InGaO3 in R3c, uniaxial strain ε = +4.5% along [0001] by GGA-PBEsol → cell length a 5.213 Å, c-axis length 14.42 Å, crystal density 6.825 g/cm3, ⟨dNN⟩ 1.983 Å, shortest Ga–X distance (X in the first shell) 1.948 Å, longest Ga bond length in the first coordination shell 2.141 Å
ordered Ge0.4Si0.6 in Cm, (010) biaxial strain, ε = -2% by GGA-PBEsol → cell length a 12.71 Å, b lattice parameter 3.959 Å, c-axis length 9.391 Å, crystal density 3.708 g/cm3, ⟨dNN⟩ 2.345 Å, shortest Si–X distance (X in the first shell) 2.317 Å